DFT results

With r2SCAN meta-GGA, we obtain for TiIr2Al (Fm-3m) a N(E) within ~0.2 eV of EF of 1.196 states/eV per atom and an average Fermi velocity of 2.094 10⁵ m/s.
With HSE06 hybrid DFT, we obtain for BaYRe4P4 (P4/mmm) (at 3 GPa) a N(E) within ~0.2 eV of EF of 0.361 states/eV per atom, a Hill shear modulus of 42.15 GPa, a polycrystalline Young's modulus (Hill) of 114.5 GPa, a C11 of 312.8 GPa, a C12 of 77.27 GPa and a C13 of 81.85 GPa.
With MACE-MPA-0 (machine-learned potential), we obtain for ordered CdSe0.2Te0.8 (I-4) a bulk modulus B of 34 GPa.
With PBEsol+DMFT, we obtain for Fe2Rh3Pt2Ni (Pmm2) a calculated band gap Eg of 0.00 eV.
Calculations on CoPdAs (P4/nmm) with PET-OMat-S (machine-learned potential) yield a formation energy of -0.33 eV atom⁻¹.
With DFT (PBEsol), we obtain for KYbBr3 (Pm-3m) a me* of 0.36 m₀.
Calculations on Ge9C7 (P3m1) with r²SCAN+rVV10 yield a cell parameter a of 2.932 Å, a c lattice constant of 29.36 Å, a D_calc of 5.602 g/cc and an average distance from each atom to its closest neighbor of 1.965 Å.
With HSE06 hybrid DFT, we obtain for CdSrPBr (R3m) a cell volume per atom of 30.4 Å^3/atom.
With PET-OMat-S (machine-learned potential), we obtain for Pb2CoTeO6 (R-3) (ε_[0001] = +1.2%, uniaxial) a strain energy Es of 0.851 meV atom⁻¹ and an axial stress under uniaxial loading (tensile positive) of 1.729 GPa.
With r²SCAN+rVV10, we obtain for Ge4SeTe3 (Pm) (+0.8% uniaxial strain along [100]) a distance from tellurium to the furthest atom in its first coordination sphere of 3.356 Å and a mean transverse strain ε_trans of 0.326 %.
Calculations on Mg3Y2Co2 (Cmmm) with PET-OMat-S (machine-learned potential) yield a minimum optical phonon frequency ω_min at the Γ point (imaginary modes negative) of 93.87 cm⁻¹.
With PBEsol+DMFT, we obtain for FeCo2Ga (Fm-3m) (+1.6% biaxial strain parallel to (001)) a max. long-lived d moment (PM state) of 2.590 μ_B and a largest instantaneous d-electron local moment of 2.792 μ_B.
Calculations on VMoGe3As (Cm) with r²SCAN+SOC yield a N(E) within ~0.4 eV of EF of 0.333 states/eV per atom.
Calculations on Sc4GaN5 (I-4m2) (on the lattice of In4GaN5) with HSE12 yield a calculated band gap Eg of 3.71 eV.
Calculations on Ca3MgZn2N2Sb2 (Pm) with r2SCAN meta-GGA yield a D_calc of 4.372 g/cc, an average distance from each atom to its closest neighbor of 2.230 Å, a cell parameter a of 6.872 Å, a unit-cell parameter b of 3.940 Å, a c lattice constant of 8.047 Å and an interaxial angle β in the conventional cell of 107.6 degrees.
Calculations on Li2NaTa3O9 (P-3m1) with TASK yield a mh* (harmonic average over directions) of 1.647 m₀.